We ran HSE06 on a neutral Ga vacancy (site 1 of 3) in In4Ga3Sb7 (Cm) (42-atom cell) (remark: doubtful: a hybrid seldom loses a moment, so this one has probably kept a false state from its start) and found that its theoretical electronic gap between occupied and empty levels is 0.000 eV, its M_tot per cell is 0.000 μB and its highest spin magnetic moment among all atomic sites is 0.000 μB.
When a neutral Hf monovacancy (VHf) in HfRuSb (F-43m) (24-atom cell, chemical potentials of the pure elements) is calculated with r2SCAN+rVV10 (remark: doubtful: it includes the strain energy of another functional's geometry), the ΔEf is 2.9 eV.
We ran TM on Pd3AuSn6 (R-3m) and found that its density of states within about 0.2 eV of the Fermi energy is 0.346 states/eV per atom.
When HfNi11P (C2/m) is calculated with HSE06, the density of states within about 0.4 eV of the Fermi energy is 0.679 states/eV per atom.
When CuGa2AsTe2 (I-4m2) is calculated with PET-MAD-S 1.6 (machine-learned potential), the C44 is 38.28 GPa, the isotropic Poisson ratio (VRH) is 0.277, the speed of sound (longitudinal, polycrystalline) is 4.029 km s⁻¹, the shear sound speed (polycrystalline) is 2.239 km s⁻¹ and the elastic-constant Debye temperature TD is 251.0 K.
When Ca4PdN2 (Cmcm) is calculated with r2SCAN, the enthalpy of formation is -0.8 eV per atom.
We ran PBEsol on a (11-20) film of In2AuCoSb2 (about 9 Å thick (on the ordered crystal's own axes), with Ag for the outermost In) and found that its density of states within about 0.2 eV of the Fermi energy is 0.717 states/eV per atom, its electron spin polarization in an energy window around EF is -17.57 % and its highest spin magnetic moment among all atomic sites is 0.810 μB.
When theta-Al2Cu is calculated with optB88-vdW, the density of states within about 0.4 eV of the Fermi energy is 0.349 states/eV per atom.